Calculated properties

At the LDA level, the (110) surface of RhPtNiGa (space group F-43m) (8.4 Å film) shows a density of states within about 0.2 eV of the Fermi level of 1.275 states/eV per atom, a spin polarisation near the Fermi level of -39.14 % and a largest spin moment on one atom of 0.523 μB.
According to r²SCAN, MnFe2Ni3 (space group P4/mmm) has a density of states within about 0.2 eV of the Fermi level of 0.545 states/eV per atom, a spin polarisation near the Fermi level of -39.92 % and a largest spin moment on one atom of 3.413 μB.
According to r²SCAN+SOC, a (010) slab of monoclinic Mg3Ag2Ga9 (space group #12) (9.6 Å film) (remark: doubtful) has a density of states within about 0.2 eV of the Fermi level of 0.375 states/eV per atom.
According to HSE06, a (110) slab of tetragonal Ti4MnRh3 (space group #123) (8.4 Å film) has a density of states within about 0.2 eV of the Fermi level of 0.474 states/eV per atom.
According to MS0, a (10-11) slab of rhombohedral Ti2Pd2Sn (space group #166) (11.1 Å film) has a density of states within about 0.2 eV of the Fermi level of 0.617 states/eV per atom, a spin polarisation near the Fermi level of 26.03 % and a largest spin moment on one atom of 1.203 μB.
According to r²SCAN, cubic TmHg (space group #221) has a density of states within about 0.2 eV of the Fermi level of 3.941 states/eV per atom, a mean Fermi velocity of 1.054 10⁵ m/s, a spin polarisation near the Fermi level of -87.90 % and a largest spin moment on one atom of 1.469 μB.
According to vdW-DF-cx, a (11-20) slab of trigonal Co2NiCu3 (space group #156) (3.7 Å film) has a density of states within about 0.2 eV of the Fermi level of 1.079 states/eV per atom, a spin polarisation near the Fermi level of -68.11 % and a largest spin moment on one atom of 1.910 μB.
At the r²SCAN level, tetragonal CeRuAsO (space group #129) shows a density of states within about 0.2 eV of the Fermi level of 0.647 states/eV per atom, a spin polarisation near the Fermi level of 66.94 % and a largest spin moment on one atom of 0.682 μB.
According to r²SCAN, a (311) slab of fluorite-type PtSn2 (space group #225) (3.9 Å film) has a density of states within about 0.2 eV of the Fermi level of 0.622 states/eV per atom.
According to HSE06, Ag8Al (space group I4/mmm) has a density of states within about 0.2 eV of the Fermi level of 0.233 states/eV per atom.
At the HSE06 level, a (010) film of PtNi2 (about 11 Å thick, with Pd for the outermost Ni) (remark: doubtful: the cells may be in different spin or electronic states, so their differences needn't come from the stated change) shows a density of states within about 0.2 eV of the Fermi level of 0.216 states/eV per atom, a spin polarisation near the Fermi level of 4.43 % and a largest spin moment on one atom of 1.331 μB.
At the PBEsol level, a (100) thin film of AgCu4Al2 (about 8 Å thick (on the ordered crystal's own axes), with Ni for the outermost Ag) shows a density of states within about 0.2 eV of the Fermi level of 0.349 states/eV per atom.
According to r²SCAN+rVV10, a (110) slab of cubic ScTiIrNi (space group #216) (4.4 Å film) has a density of states within about 0.2 eV of the Fermi level of 0.936 states/eV per atom.
According to HSE06, tetragonal ordered ScSe0.8S0.2 (space group #87) has a density of states within about 0.2 eV of the Fermi level of 0.302 states/eV per atom.
According to HSE06, the (100) surface of CaNi2Ga2 (space group P4/nmm) (4.1 Å film) (remark: doubtful) has a density of states within about 0.2 eV of the Fermi level of 0.291 states/eV per atom.
According to PBEsol, a (100) slab of tetragonal SrCuNiP2 (space group #119) (8.0 Å film) has a density of states within about 0.2 eV of the Fermi level of 0.498 states/eV per atom.
At the r²SCAN level, the (10-11) surface of Yb5Si3 (space group P63/mcm) (11.9 Å film) (remark: doubtful) shows a density of states within about 0.2 eV of the Fermi level of 4.667 states/eV per atom.
At the LDA level, tetragonal TiVAl2 (space group #139) shows a density of states within about 0.2 eV of the Fermi level of 0.732 states/eV per atom and a mean Fermi velocity of 3.259 10⁵ m/s.
At the r²SCAN+SOC level, a (110) slab of tetragonal ordered Ta0.5Nb0.5W (space group #123) (9.1 Å film) shows a density of states within about 0.2 eV of the Fermi level of 0.819 states/eV per atom.
According to PBEsol, a (11-20) slab of trigonal Ca2MgIn6 (space group #164) (9.6 Å film) has a density of states within about 0.2 eV of the Fermi level of 0.588 states/eV per atom.
According to PBEsol, a (100) film of BaPt4Si4 (about 13 Å thick (on the ordered crystal's own axes)) has a density of states within about 0.2 eV of the Fermi level of 0.368 states/eV per atom.
At the r²SCAN level, a (100) slab of tetragonal Pd5Zn2Al (space group #139) (4.0 Å film) shows a density of states within about 0.2 eV of the Fermi level of 0.399 states/eV per atom.
At the HSE06 level, tetragonal Hf3Si2 (space group #127) shows a density of states within about 0.2 eV of the Fermi level of 0.481 states/eV per atom.
At the r²SCAN level, Ca2PdAu (space group P21/m) shows a density of states within about 0.2 eV of the Fermi level of 0.347 states/eV per atom.
According to PBEsol, a (0001) slab of rhombohedral Mn2Fe4Ni (space group #166) (13.9 Å film) has a density of states within about 0.2 eV of the Fermi level of 1.289 states/eV per atom, a spin polarisation near the Fermi level of 3.65 % and a largest spin moment on one atom of 1.959 μB.
According to r²SCAN, the (010) surface of NiAu2CuSn2 (space group Immm) (8.3 Å film) (remark: doubtful) has a density of states within about 0.2 eV of the Fermi level of 0.426 states/eV per atom.
At the r²SCAN+rVV10 level, tetragonal NiAl5 (space group #123) shows a density of states within about 0.2 eV of the Fermi level of 0.357 states/eV per atom.
At the r²SCAN+D3(BJ)-ATM+SOC level, a (10-10) slab of hexagonal Ti6AuAs2 (space group #189) (18.2 Å film) shows a density of states within about 0.2 eV of the Fermi level of 0.965 states/eV per atom.
According to r²SCAN+SOC, the (100) surface of Cu2SiTe3 (space group Imm2) (8.4 Å film) has a density of states within about 0.2 eV of the Fermi level of 0.162 states/eV per atom.
At the r²SCAN+rVV10 level, a (100) slab of tetragonal Na3CrO4 (space group #121) (12.5 Å film) shows a density of states within about 0.2 eV of the Fermi level of 0.312 states/eV per atom, a spin polarisation near the Fermi level of 100 % and a largest spin moment on one atom of 1.156 μB.
At the r²SCAN+rVV10 level, a (100) slab of tetragonal TiPdNiAu (space group #119) (11.5 Å film) shows a density of states within about 0.2 eV of the Fermi level of 0.640 states/eV per atom.
At the TM level, a (001) thin film of Ir6NiGa5 (about 13 Å thick ({110} on the underlying cubic axes)) shows a density of states within about 0.2 eV of the Fermi level of 0.491 states/eV per atom, a spin polarisation near the Fermi level of -14.56 % and a largest spin moment on one atom of 0.834 μB.